DFT results

- trigonal Cd2ZnTe3 (P3m1, trigonal), biaxially strained by +1% in the (0001) plane, cell otherwise fixed: DFT (PBEsol) strain energy 1.935 meV/atom, avg. in-plane stress (+ = tension) 0.947 GPa